Calculated properties

DFT (r2SCAN) gives NiCuAl₂(110) in P4/mmm (thickness t = 8.3 Å) (remark: doubtful: it includes the strain energy of another functional's geometry) an E_surf of 1.54 J/m^2.
DFT (PBEsol) gives the neutral Zn vacancy in zinc(II) sulfide (ZnS) in I4̄m2 (32-atom supercell at -1% (001) epitaxial strain) (remark: doubtful: the moment doesn't fit the electron count, so bands are partly filled on this k-mesh) a total spin magnetic moment of the cell of 0.882 μB and a maximum atom-resolved spin moment of 0.072 μB.